We ran r2SCAN on VCoRu2 (P4/mmm) and found that its bare intraband plasma frequency ħω_p is 5.53 eV, its minimum unscreened plasma energy over polarizations is 4.82 eV, its energy of the lowest-lying plasmon is 11.95 eV, its −ε′/ε″ (633 nm) is 0.20, its solar absorptance of an opaque sample is 28 % and its T_lum (film thickness 10 nm) is 7 %.
We ran r2SCAN on Mg2IrCu (P4/mmm) and found that its bare intraband plasma frequency ħω_p is 5.49 eV, its minimum unscreened plasma energy over polarizations is 5.40 eV, its energy of the lowest-lying plasmon is 15.44 eV, its −ε′/ε″ (633 nm) is 0.78, its solar absorptance of an opaque sample is 33 % and its T_lum (film thickness 10 nm) is 28 %.